First-principles data

crystal, symmetry, functional, result
Sc5CuGa4, P4/mmm, r2SCAN meta-GGA, ε1 at 633 nm 1.6; ε2 at 633 nm 22
SrYNi2Si4, Amm2, r2SCAN meta-GGA, heat of formation -0.69 eV per atom
C13H16N4O4S, P-1, r2SCAN+rVV10, mean Bader effective charge QB of C 0.28 e; mean Bader effective charge QB of H 0.22 e; mean Bader effective charge QB of O -0.87 e; mean Bader effective charge QB of N -0.90 e; mean Bader effective charge QB of S -0.14 e
PdInTiTe3, P21/m, r2SCAN+rVV10, imaginary dielectric function ε2 (interband only) at 3 eV 14; imaginary dielectric function ε2 (interband only) at 5 eV 8.1